gaseous Sn(SiH3), name: (silyl)tin
functional: ωB97X-D3(BJ)
internuclear separation R(Sn–Si): 2.593 Å

gaseous Sn(SiH3)3, name: tris(silyl)tin
functional: ωB97X-D3(BJ)
distance between the central Sn atom and a coordinating Si atom: 2.528 Å
θ(Si–Sn–Si): 113 degrees

gaseous Sn(SiH3)⁻, triplet, anion of: (silyl)tin
functional: ωB97X-D3(BJ)
internuclear separation R(Sn–Si): 2.596 Å